Calculated properties

When the HfF3-OHf(OH)3 cluster model of HfO2 at the intermediate of its aqueous Hf-O bond cleavage by HF with H3O⁺ (3 further explicit waters, etchant at 1 mol/L, its parts already together, a path on which the metal first binds the new group; at this point: with the bond whole and a new group other than water on the metal) is calculated with ωB97M-V/SMD//B3LYP-D4, the Wiberg bond index (WBI) for the Hf-O bond to the departing group is 0.45, the central Hf atomic charge (IAO) is 1.90 e and the partial charge on the leaving oxygen from intrinsic atomic orbital analysis is -0.81 e.

We ran ωB97M-V/SMD//B3LYP-D4 on the second transition state in the aqueous cleavage of the Hf-O bond of Hf(OH)3-OZr(OH)3 (a cluster model of doped or mixed HfO2) by H3PO4 (3 further explicit waters, etchant at 1 mol/L, a path on which the metal first binds the new group; at this point: H transfer) (remark: a structure keeps a stray imaginary mode) and found that its Wiberg bond index (WBI) for the Hf-O bond to the departing group is 0.31 and its partial charge on the leaving oxygen from intrinsic atomic orbital analysis is -0.75 e.

We ran ωB97M-V/SMD//B3LYP-D4 on the second intermediate in the aqueous cleavage of the Hf-O bond of Hf(OH)3-OZr(OH)3 (a cluster model of doped or mixed HfO2) by HF2⁻ (3 further explicit waters, etchant at 1 mol/L, a path on which the metal first binds the new group; at this point: with the bond whole and a new group other than water on the metal) and found that its Wiberg bond index (WBI) for the Hf-O bond to the departing group is 0.42.

We ran ωB97M-V/SMD//B3LYP-D4 on the transition state for acid hydrolysis of the Hf-O bond of Hf(OH)3-OHf(OH)3 (a HfO2 cluster model) by H3O⁺ in water (4 further explicit waters, etchant at 1 mol/L, hydrolysis; at this point: Hf-O breaks) and found that its Wiberg bond index (WBI) for the Hf-O bond to the departing group is 0.08, its central Hf atomic charge (IAO) is 1.81 e and its partial charge on the leaving oxygen from intrinsic atomic orbital analysis is -0.81 e.